Compound  Space group  Theory  B$_{0}$ [GPa]
monoclinic Co$_{3}$PtNi$_{2}$  C2/m  EAM (force field)  184
BaAcO2I  I4mm, No. 107  r2SCAN  35
Ru4Pt3  I4/mmm  PBEsol  315
Sr2AlGeAs  P21/m  PBEsol  32